Simulation summary

At the r2SCAN level, CuW₈N₁₂ in P312 shows a mean atomic volume of 10.6 Å^3/atom. At the r2SCAN level, CsOs₁₆Si₁₄Sb₂ in P4/mmm shows a mean atomic volume of 15.1 Å^3/atom. According to r2SCAN+rVV10, Cs₂LiW₂NSe₆ in P4̄2₁m has a mean atomic volume of 33.4 Å^3/atom. According to r2SCAN, Mg₂SbBO₆ in Pnma has a mean atomic volume of 9.9 Å^3/atom. At the r2SCAN+rVV10 level, CH4 in I-42m shows a mean atomic volume of 8.7 Å^3/atom. At the HSEsol level, Ba₇Bi₈GeCl₄₀ in P2 shows a mean atomic volume of 34.6 Å^3/atom. At the r2SCAN level, Pd₅Au₂Hg₂Sb in Cmmm shows a mean atomic volume of 17.1 Å^3/atom. At the r2SCAN+rVV10 level, Ag5AlTe4 in P-42m shows a mean atomic volume of 26.7 Å^3/atom.